Crystal & Symmetry & Case & Functional & Surface formation energy [J/m2] \\
\hline
InGaSb2 & P3m1 & (11-20) surface, 4.5 Å film & PBEsol & 0.37 \\